Crystal  Case  Method  Remark  Result
gas-phase reaction Hf(MeCp)2Me(OMe) + H2O → Hf(MeCp)2Me(OH) + MeOH  -  transition-state theory on ωB97M-V//PBE0-D3(BJ)  not checked against measurements; the barrier from the reactants' complex may be much higher  log10(k_obs/s⁻¹) under pseudo-first-order conditions, 100 Pa co-reactant, 200 °C -1.3; log10(k_obs/s⁻¹) under pseudo-first-order conditions, 100 Pa co-reactant, 300 °C -0.8; log10(k_obs/s⁻¹) under pseudo-first-order conditions, 100 Pa co-reactant, 400 °C -0.5
CaMgSi2O6 with an amorphous structure  reaction Si-O + H2O → Si-OH + H-O of one molecule with one Si-O bond, at one 1.91 Å bond picked for a low product, with the attacked Si bonded to 5 O, and the leaving O to 2 Si and 1 Mg at angles of 93° and 138° to the bond, with the molecule beside it, before it reacts  r2SCAN+rVV10  a learned potential made the glass; other bonds change too  internuclear distance r between the attacked silicon and the leaving oxygen 1.88 Å; distance between the attacked Si and the O of the molecule 3.12 Å; internuclear distance r from the transferred H to the O of the attacking molecule 1.03 Å; leaving O–transferred H separation 2.69 Å